First-principles data

r2SCAN with a full core hole predicts that an O atom (neighbours Ga at 1.98 Å (which has 5 O), In at 2.08 Å (5 O), In at 2.24 Å (6 O), Zn at 2.30 Å (5 O)) in low-density a-InGaZnO4 (ρ = 5.53 g/cm³) (quenched sample no. 7, free of defects, convolved with a 1 eV broadening function, energies calibrated on the observed peak of ZnO) (remark: not checked against measurements; a learned potential made the glass) has a maximum cross section σ_max of the sole O K-edge absorption peak of 1.30 Mb.